First-principles data

| Formula | Space group | Case | Method | Frequency of the lowest Γ-point optical mode (negative values denote imaginary frequencies) [cm-1] |
|---|---|---|---|---|
| Sr₄NiPtCu₂P₄ | Imm2 | (001)-plane biaxial strain: -2% | MACE-MPA-0 (machine-learned potential) | 69.70 |